Simulation summary

Formula	Symmetry	Case	Theory	Result
CoNb<sub>4</sub>	I4/m, tetragonal	on the lattice of Nb4Rh	r2SCAN	lowest zone-center optical phonon frequency (negative if imaginary) 113.4 cm⁻¹
ordered ZnCl<sub>1.5</sub>Br<sub>0.5</sub>	Pmm2, orthorhombic	-	PET-OMat-S+D3(BJ) (machine-learned potential)	G<sub>VRH</sub> 8.44 GPa; modulus of elasticity (Hill average) 21.82 GPa; ν (Hill average) 0.292
PbCuCs<sub>2</sub>F<sub>6</sub>	Fm-3m, cubic	on the lattice of Cs2AgPbF6	SevenNet-l3i5 (machine-learned potential)	lowest zone-center optical phonon frequency (negative if imaginary) -116.3 cm⁻¹
AgNi<sub>4</sub>	Immm, orthorhombic	-	r2SCAN	N(E) within ~0.4 eV of E<sub>F</sub> 1.067 states/eV per atom; spin polarisation in the vicinity of the Fermi level -70.82 %; highest zone-center phonon frequency of the computed cell 283.1 cm⁻¹; highest spin moment of any atom 0.772 μ_B